Simulation summary

the (101̄4) Dy₅Se₄ surface (space group R3̄m) was studied in r2SCAN+rVV10, where its surface energy equals 0.99 J/m2.

Within r²SCAN, the (210) HfPtZn surface (space group Pnma) is found to have a surface energy of 1.55 J/m2.